DFT results

BN(100) [F-43m] covered by AlN(11-20) [P63mc], fit 2
functional: r2SCAN+rVV10 with HSE06 band edges
valence band offset E_v(AlN) − E_v(BN): -0.688 eV
conduction band offset E_c(AlN) − E_c(BN): -0.836 eV

Na2PtO2(010) [Immm] covered by CaO(100) [Fm-3m], fit 2
functional: r2SCAN+rVV10 with HSE06 band edges
valence band offset E_v(CaO) − E_v(Na2PtO2): -0.924 eV
conduction band offset E_c(CaO) − E_c(Na2PtO2): 1.20 eV